Calculated properties

formula	symmetry	theory	result
Cs2KWO3F3	R3m	at 0 K, r²SCAN	largest clamped electro-optic coefficient 1.19 pm/V; clamped n³r along the optimal direction 4.6 pm/V; maximum clamped n³r/ε (ε along the applied field) 0.71 pm/V
LiBaAgS2	P3m1	at 0 K, r²SCAN+rVV10	largest clamped electro-optic coefficient 4.49 pm/V; largest n³r at constant strain 55.3 pm/V; maximum clamped electro-optic figure of merit n³r/ε (ε along the field) 4.72 pm/V
Li3NbO4	I-43m	at 0 K, r²SCAN	largest clamped electro-optic coefficient 1.24 pm/V; largest n³r at constant strain 8.8 pm/V; maximum clamped electro-optic figure of merit n³r/ε (ε along the field) 0.51 pm/V
LuAgSe2	R3m	at 0 K, r²SCAN+rVV10	largest clamped electro-optic coefficient 2.79 pm/V; clamped n³r along the optimal direction 53.7 pm/V; maximum clamped n³r/ε (ε along the applied field) 3.88 pm/V